formula & functional & remark & Δ$_r$H(298 K) [kJ/mol] \\
\hline
vapor-phase oxidative addition (OA) step Ru(CO)$_3$ + GeH$_4$ → RuH(GeH$_3$)(CO)$_3$ & r2SCAN-D4//ωB97X-D3(BJ) & the same calculation in ωB97M-V missed its lab check on transition metals' reaction enthalpies & -163.6 \\
gas-phase reaction SiHCl$_2$OCH$_3$ + CH$_3$OH → SiHCl(OCH$_3$)$_2$ + HCl & r2SCAN-D4//ωB97X-D3(BJ) & - & -16.6 \\